Calculated properties

Q: What does DFT-HSE06 give for Rh on Al's site in alpha-Al2O3 in R-3c (charge -3, spin 1/2, about C1 symmetry, nucleus: O with 3 Al at 1.81 to 1.83 Å and 1 Rh at 2.05 Å, 2.05 Å from the atom with the most spin) (remark: this charge is never the stable one)?
A: The principal ¹⁷O hyperfine value (smallest in size) is 0.92 MHz, the principal ¹⁷O hyperfine value (middle in size) is 1.89 MHz, the principal ¹⁷O hyperfine value (largest in size) is -14.9 MHz and the core-polarization part of the isotropic ¹⁷O hyperfine coupling is 3.03 MHz.

Q: What does DFT-HSE06 give for Ir on Zr's site in monoclinic ZrO2 in P21/c (charge 0, spin 1/2, about C1 symmetry, nucleus: O with 1 Ir at 1.94 Å and 2 Zr at 2.07 to 2.19 Å, 1.94 Å from the atom with the most spin)?
A: The principal ¹⁷O hyperfine value (smallest in size) is 4.43 MHz, the principal ¹⁷O hyperfine value (middle in size) is 7.97 MHz, the principal ¹⁷O hyperfine value (largest in size) is -39.9 MHz and the core-polarization part of the isotropic ¹⁷O hyperfine coupling is 10.8 MHz.

Q: What does DFT-HSE06 give for Ti on Hf's site next to interstitial H in HfO2 in Pca21 (charge -3, spin 1, about C1 symmetry, nucleus: O with 3 Hf at 2.04 to 2.32 Å, 1 H at 2.15 Å and 1 Ti at 2.25 Å, 2.25 Å from the atom with the most spin) (remark: the electron may be partly the host's own)?
A: The principal ¹⁷O hyperfine value (smallest in size) is 0.86 MHz, the principal ¹⁷O hyperfine value (middle in size) is 2.17 MHz, the principal ¹⁷O hyperfine value (largest in size) is 2.79 MHz and the core-polarization part of the isotropic ¹⁷O hyperfine coupling is 0.03 MHz.